formula & system & theory & remark & Gibbs energy change under standard-state conditions at 25 °C [kJ/mol] \\
\hline
aqueous conversion of [Ti(C2H4NO2)(OH)3(H2O)] (distorted octahedral, singlet, ligand bound by 1 amine N and 1 carboxyl O) to [Ti(C2H4NO2)(OH)3] (trigonal bipyramidal, singlet, ligand bound by 1 amine N and 1 carboxyl O) & balanced by liquid water; ligand, in any protonation state: glycinate & LC-ωPBE-D3(BJ)/SMD//B3LYP-D4 with no outer waters & not checked against measurements & 5.7 \\
aqueous conversion of [Co(C4H5NO4)(H2O)3] (octahedral, quartet, ligand bound by 1 amine N and 2 carboxyl O) to [Co(C4H5NO4)(H2O)2] (trigonal bipyramidal, quartet, ligand bound by 1 amine N and 2 carboxyl O) & balanced by liquid water; ligand, in any protonation state: iminodiacetate & r2SCAN-D4/SMD//B3LYP-D4 with no outer waters & not checked against measurements & 9.1 \\
aqueous conversion of [Hf(C2H3O2)(OH)(H2O)4]²⁺ (pentagonal bipyramidal, singlet, ligand bound by 2 carboxyl O) to [Hf(C2H3O2)(OH)(H2O)5]²⁺ (pentagonal bipyramidal, singlet, ligand bound by 1 carboxyl O) & balanced by liquid water; ligand, in any protonation state: acetate & PBE0-D3(BJ)/SMD//B3LYP-D4 with no outer waters & not checked against measurements & 14.1 \\
aqueous conversion of [CrO2F2] (tetrahedral, singlet) to [CrO2F2(H2O)2] (octahedral, singlet) & balanced with H2O(l) & PBE0-D3(BJ)/SMD//B3LYP-D4 with no outer waters & not checked against measurements & 22.4 \\